Calculated properties

## K₂AgIrCl₆ in P-3m1, trigonal, under uniaxial strain of +0.5% in the [1-100] direction
r2SCAN results
energy relative to the unstrained cell: 0.051 meV/atom
uniaxial stress, positive in tension: 0.117 GPa

## InSbF₆ in C2/m, monoclinic, [100]–[010] shear strain: +0.75%
PBEsol results
energy relative to the unstrained cell: 0.043 meV/atom
shear stress: 0.100 GPa

## double perovskite Sr₂AlTaO₆ in Fm-3m, cubic, +2.4% [001] uniaxial strain, lateral dimensions fixed
PBEsol results
energy relative to the unstrained cell: 5.850 meV/atom
uniaxial stress, positive in tension: 6.696 GPa

## rock-salt SnSe in Fm-3m, -1.2% uniaxial strain along [110]
HSE06 results
energy relative to the unstrained cell: 0.728 meV/atom
uniaxial stress, positive in tension: -0.715 GPa

## PbSnSeS in Pmm2, orthorhombic, +3% (100) biaxial strain
AM05 results
energy relative to the unstrained cell: 12.04 meV/atom
mean in-plane stress, positive in tension: 2.322 GPa

## Cd₃ZnSe₃Te in Cm, monoclinic, under uniaxial strain of +1.5% in the [100] direction
MACE-MPA-0 (machine-learned potential) results
energy relative to the unstrained cell: 0.924 meV/atom
uniaxial stress, positive in tension: 0.661 GPa

## A15 V₃Al, +1.5% [110] uniaxial strain, lateral dimensions fixed
r2SCAN results
remark: doubtful
energy relative to the unstrained cell: 2.128 meV/atom
uniaxial stress, positive in tension: 3.175 GPa

## ScGaN₂ in R-3m, rhombohedral, under uniaxial strain of +1% in the [0001] direction
TM results
energy relative to the unstrained cell: 1.175 meV/atom
uniaxial stress, positive in tension: 3.986 GPa

## MgCd₄Te₅ in I-4m2, tetragonal, -1% (001) biaxial strain
PBEsol results
energy relative to the unstrained cell: 0.846 meV/atom
mean in-plane stress, positive in tension: -0.402 GPa

## gupeiite (Fe₃Si), -3.6% [110] uniaxial strain, lateral dimensions fixed
MACE-MPA-0 (machine-learned potential) results
energy relative to the unstrained cell: 16.42 meV/atom
uniaxial stress, positive in tension: -13.55 GPa

## Ba₂VO₄ in I4/mmm, tetragonal, +3% (100) biaxial strain
MACE-MPA-0 (machine-learned potential) results
energy relative to the unstrained cell: 12.36 meV/atom
mean in-plane stress, positive in tension: 3.974 GPa

## monteponite (CdO), -2.4% [001] uniaxial strain, lateral dimensions fixed
PET-OMat-S (machine-learned potential) results
energy relative to the unstrained cell: 4.732 meV/atom
uniaxial stress, positive in tension: -4.821 GPa

## YScIn₂N₄ in P4mm, tetragonal, under uniaxial strain of -3% in the [001] direction
PET-OMAD-S (machine-learned potential) results
energy relative to the unstrained cell: 9.244 meV/atom
uniaxial stress, positive in tension: -8.139 GPa

## FrBiBr₆ in R-3, rhombohedral, under biaxial strain of +2.25% in the (11-20) plane, other dimensions fixed
PET-MAD-S 1.6 (machine-learned potential) results
energy relative to the unstrained cell: 2.780 meV/atom
mean in-plane stress, positive in tension: 0.676 GPa

## GeTe₂ in Fdd2, orthorhombic, under biaxial strain of +3% in the (001) plane, other dimensions fixed
r2SCAN results
energy relative to the unstrained cell: 8.207 meV/atom
mean in-plane stress, positive in tension: 1.071 GPa

## CaGaH5 in P21, +3% biaxial strain in the (001) plane
r2SCAN results
energy relative to the unstrained cell: 4.443 meV/atom
mean in-plane stress, positive in tension: 2.152 GPa

## Nb₈Ag in I4/mmm, tetragonal, +1% (001) biaxial strain
PET-OMat-S (machine-learned potential) results
energy relative to the unstrained cell: 2.177 meV/atom
mean in-plane stress, positive in tension: 1.882 GPa

## MgZn2O3 in I-4m2, +2% biaxial strain in the (001) plane
MS1 results
energy relative to the unstrained cell: 2.772 meV/atom
mean in-plane stress, positive in tension: 1.834 GPa

## Cu2HgSnS4 in I-42m, +1.5% biaxial strain in the (001) plane, other dimensions held
MACE-MPA-0 (machine-learned potential) results
energy relative to the unstrained cell: 3.848 meV/atom
mean in-plane stress, positive in tension: 1.809 GPa

## Mg₂Zn₂STe₃ in Pmm2, orthorhombic, under uniaxial strain of +2% in the [100] direction
PBEsol+U results
energy relative to the unstrained cell: 1.625 meV/atom
uniaxial stress, positive in tension: 0.984 GPa

## Mg₂Zn₃Te₅ in I-4m2, tetragonal, +1.5% [110] uniaxial strain, lateral dimensions fixed
r2SCAN results
energy relative to the unstrained cell: 1.283 meV/atom
uniaxial stress, positive in tension: 0.886 GPa

## TaP in I4₁md, tetragonal, under uniaxial strain of -3.6% in the [001] direction
vdW-DF2 results
energy relative to the unstrained cell: 13.47 meV/atom
uniaxial stress, positive in tension: -7.163 GPa

## cubic CaF₂, under uniaxial strain of -2.25% in the [111] direction
PET-OMAD-S (machine-learned potential) results
energy relative to the unstrained cell: 1.973 meV/atom
uniaxial stress, positive in tension: -2.159 GPa

## zinc-blende CdTe in F-43m, +1.5% shear strain between [001] and [110]
optB88-vdW results
energy relative to the unstrained cell: 0.430 meV/atom
shear stress: 0.251 GPa

## L12 TiAl₃, +1% [110] uniaxial strain, lateral dimensions fixed
PET-OMAD-S (machine-learned potential) results
energy relative to the unstrained cell: 0.908 meV/atom
uniaxial stress, positive in tension: 1.822 GPa

## MgZnO2 in P4/nmm, -1.5% uniaxial strain along [100]
PBEsol results
energy relative to the unstrained cell: 1.819 meV/atom
uniaxial stress, positive in tension: -3.924 GPa

## AgSc₂AsSe₂ in I-4m2, tetragonal, under uniaxial strain of +1% in the [100] direction
optB88-vdW results
energy relative to the unstrained cell: 0.213 meV/atom
uniaxial stress, positive in tension: 0.244 GPa

## MnCo₂Ge in Fm-3m, cubic, -4.5% (001) biaxial strain
PET-OMat-S (machine-learned potential) results
energy relative to the unstrained cell: 30.80 meV/atom
mean in-plane stress, positive in tension: -7.679 GPa

## BaSrF₂ in R-3m, rhombohedral, under biaxial strain of +3% in the (0001) plane, other dimensions fixed
HSE06 results
energy relative to the unstrained cell: 12.08 meV/atom
mean in-plane stress, positive in tension: 2.091 GPa

## Ca₂BiBr in R-3m, rhombohedral, under uniaxial strain of -1% in the [0001] direction
r²SCAN+SOC results
energy relative to the unstrained cell: 0.288 meV/atom
uniaxial stress, positive in tension: -0.278 GPa

## TiCu₂Al in Fm-3m, cubic, -1.6% (001) biaxial strain
EAM (force field) results
energy relative to the unstrained cell: -1.511 meV/atom
mean in-plane stress, positive in tension: 0.980 GPa

## Ta₂NiIrPt₂Zn₂ in C222, orthorhombic, +1.6% (001) biaxial strain
CHGNet 0.3.0 (machine-learned potential) results
energy relative to the unstrained cell: 4.270 meV/atom
mean in-plane stress, positive in tension: 2.928 GPa